| Formula | Case | Theory | Remark | Energy of the conduction valley at 0.25 of the way from K to H relative to the band edge in the undoped host [eV] | Change upon doping in the energy offset from the CBM of the conduction valley at fractional position 0.25 on the path from K to H [eV] | Energy of the K valence-band valley below the valence-band maximum in the undoped host [eV] |
|---|---|---|---|---|---|---|
| 2H-MoSe2 (P63/mmc) with Mn on 4.17% of the Mo sites (6.7×10²⁰ cm⁻³) | bulk layered crystal, periodic array of neutral dopants, at the undoped r2SCAN+rVV10 lattice, site symmetry mm2, no spin-orbit coupling | r2SCAN on r2SCAN+rVV10 geometries | not checked against measurements; another form is close in energy, and other methods may prefer it | 0.179 | 0.020 | 0.322 |